MS-B86bl gives Sc2SiSe in No. 123 a volume of 20.8 Å³ per atom.
MACE-MPA-0+D3(BJ) (machine-learned potential) predicts that MgO2 in Cmcm has a lowest optical phonon at the zone centre (negative if imaginary) of -91.52 cm⁻¹.
DFT (PBEsol) gives SrFe2Sb2 in No. 164 a bulk modulus of 60 GPa.
r2SCAN meta-GGA gives CaY2O4 in Fd-3m a formation energy of -3.64 eV per atom.
LAK gives MgZr2Rh in No. 99 (+1% uniaxial strain along [110]) a calculated band gap of 0.00 eV.
PBE0+SOC gives CaAg2S2 in No. 164 a calculated smallest direct gap of 2.620 eV.
HSE06 hybrid DFT gives Zr3TiO in No. 221 a calculated band gap of 0.00 eV.
PET-OMat-S (machine-learned potential) predicts that Ti2Ir in I4/mmm has a bulk modulus of 173 GPa.